Simulation summary

When Li3Mg2SbTe2 (I-4m2) is calculated with DFT (r2SCAN), the magnetic moment per atom is 0.00 μB per atom. We ran DFT (PBEsol) on NbN on nitride planes Al·Al·Al·Al·Ga·Al·Al·Ga·Al·Al on GaN at −2.4% strain, In in channel plane 2 (remark: planes in order from the GaN) and found that its carrier density per unit area is 16.6 10¹²/cm², its mean energy barrier height is 1.57 eV, its minimum nitride-plane buckling is 0.60 Å, its 2DEG depth is 3.63 Å and its subband splitting energy is 1.06 eV. We ran hybrid DFT (HSE06) on NaMgAlH₆ (R3) and found that its calculated band gap Eg is 3.10 eV. We ran PBEsol on the AlN supercell with 1 extra C, 1 missing Al and 2 missing N (net charge +1, configuration 319776) and found that its net change in energy since the start is -1.13 eV.